ZnSiF6 in #148; r2SCAN+rVV10; CBM effective mass 0.58 m_e